Computed values

Compound & Space group & Method & Result \\
\hline
NiCuZn₅ & P4/mmm & r²SCAN & minimum Ni–Zn interatomic distance 2.43 angstrom; smallest zinc–zinc separation d_min 2.56 angstrom; minimum Cu–Zn interatomic distance 2.58 angstrom \\
Bi₂Mo₂O₇(TeO₃)₂ & P1̄ & r²SCAN & average volume per atom 14.2 Å³/atom \\
KLiInI₃ & P2₁/m & r2SCAN+rVV10 & I 5p-band center vs. VBM (occupied states) -1.97 eV \\
Cu₄Ge₃SiO₁₂ & Pmm2 & r2SCAN+U+rVV10 & largest magnetic moment from the spin density integrated over an atomic sphere 0.73 Bohr magnetons; stabilization energy of the best altermagnetic state over the best competing magnetic state -8.0 meV per magnetic atom \\
Zr2Cu2In & P4/mbm & r²SCAN & 5p orbital population per In atom (occupied states) 2.6; mean energy of the filled indium 5p states measured from the Fermi level -2.69 eV \\
NiCo3As3S5 & R3 & HSE06 & highest Co on-site moment magnitude within atom-centered spheres 0.81 Bohr magnetons; highest Ni on-site moment magnitude within atom-centered spheres 0.80 Bohr magnetons; highest As on-site moment magnitude within atom-centered spheres 0.13 Bohr magnetons; highest S on-site moment magnitude within atom-centered spheres 0.11 Bohr magnetons \\
CsBa₂Ti₂F₁₁ & I4̄m2 & r2SCAN+U shifted to the HSE06 gap & direct absorption edge (α = 1 μm⁻¹) 3.26 eV; calculated absorption onset energy minus bandgap 0.02 eV; direct absorption edge (α = 10 μm⁻¹) 3.32 eV; linear absorption coefficient (direct transitions, 589 nm) 0.00 per μm; limiting efficiency of a 0.5-micrometre-thick solar cell based on the direct absorption spectrum 1.1 % \\
L21 YAu₂In & - & r²SCAN & calculated band-gap energy 0.00 eV \\
Ni₁₄CuGe & Amm2 & r²SCAN & 3d orbital population per Ni atom (occupied states) 8.8; mean energy of the filled nickel 3d states measured from the Fermi level -2.25 eV; 3d orbital population per Cu atom (occupied states) 9.7; mean energy of the filled copper 3d states measured from the Fermi level -3.35 eV; 4s orbital population per Ge atom (occupied states) 1.5; mean energy of the filled germanium 4s states measured from the Fermi level -10.12 eV \\
C₃H₃O₃N₃ & C2/c & r2SCAN+rVV10 & average C Bader charge 2.04 e; average H Bader charge 0.55 e; average O Bader charge -1.25 e; average N Bader charge -1.34 e \\
cobalt(III) phosphate (CoPO₄) & P2₁/c & r2SCAN+U & m*_DOS (electrons) 12 m_0; conduction-band effective DOS at room temperature 9.9e+20 cm⁻³; energy offset of the next same-spin conduction band 0.00 eV; hole effective mass mh* 12 m_0; valence band DOS mass 14 m_0; VB effective density of states at room temperature 1.3e+21 cm⁻³ \\
La₇BiSb₂N₂ & I4/mmm & r2SCAN+rVV10 & DOS at EF with SOC 0.85 per eV per atom \\
C₅H₉ErN₂O₈ & C222₁ & r2SCAN+rVV10 & mean atoms-in-molecules (AIM) basin volume for N 17.3 Å^3; mean atoms-in-molecules (AIM) basin volume for H 4.5 Å^3; mean atoms-in-molecules (AIM) basin volume for Er 12.1 Å^3; mean atoms-in-molecules (AIM) basin volume for C 6.4 Å^3; mean atoms-in-molecules (AIM) basin volume for O 15.1 Å^3 \\
dibismuth tetroxide (BiO₂) & R3m & HSE06 & highest O on-site moment magnitude within atom-centered spheres 0.37 Bohr magnetons \\
Cu₂SnTe₂ & C2/c & r2SCAN+rVV10 & valence band DOS mass 0.33 m_0; VB effective density of states at room temperature 4.8e+18 cm⁻³; VB1–VB2 splitting 0.36 eV \\
HfMoN₂ & Pnma & r²SCAN & minimum Mo–N interatomic distance 2.11 angstrom; minimum Hf–N interatomic distance 2.24 angstrom \\
Sc₂TiGa₉ & P4/mmm & r²SCAN & 4p orbital population per Ga atom (occupied states) 2.1; mean energy of the filled gallium 4p states measured from the Fermi level -4.12 eV \\
ErNiO3 & P21/c & r2SCAN+U & single-crystal elastic constant C44 116 GPa; single-crystal elastic constant C55 83.7 GPa; single-crystal elastic constant C66 105 GPa; single-crystal elastic constant C15 -0.4 GPa; single-crystal elastic constant C25 -4.3 GPa; single-crystal elastic constant C35 7.7 GPa \\
ScFe₄Sb₁₂ & Im3̄ & r²SCAN & single-crystal elastic constant C11 173 GPa; single-crystal elastic constant C12 24.8 GPa; single-crystal elastic constant C44 41.3 GPa \\
barium zinc oxysulfide (BaZnOS) & Cmcm & r2SCAN + SOC & valence-band spin-splitting energy 0.00 meV; spin-splitting coefficient αVB 0.00 eV Å; spin-splitting energy ΔE (CB) 0.00 meV; spin-splitting strength α in the conduction band 0.00 eV Å \\
Pt₂CoAl & I4/mmm & r²SCAN & free-carrier plasma energy without interband screening 5.62 eV; minimum unscreened plasma energy over polarizations 4.81 eV; energy of the lowest-lying plasmon 18.75 eV; solar absorptance of an opaque sample 41 %; VLT (10 nm film) 19 %; width of the photon-energy range with hyperbolic dispersion 0.00 eV \\
BaMnSe₃ & C2/c & r2SCAN+rVV10 shifted to the HSE06 gap & 589 nm refractive index for polarization 20° off the c-axis 3.36; b-axis refractive index at 589 nm 2.83; index of refraction at 27° to the a-axis for a wavelength of 589 nm 2.98 \\
YSc₃Rh₄ & R3̄m & r²SCAN & single-crystal elastic constant C11 207 GPa; single-crystal elastic constant C12 107 GPa; single-crystal elastic constant C13 107 GPa; single-crystal elastic constant C33 198 GPa; single-crystal elastic constant C44 53.5 GPa; single-crystal elastic constant C14 1.8 GPa \\
ZnIn₅ & P6̄m2 & r²SCAN & interband part of Im ε(ω) at a photon energy of 3 eV 2.9; interband part of Im ε(ω) at a photon energy of 5 eV 0.77 \\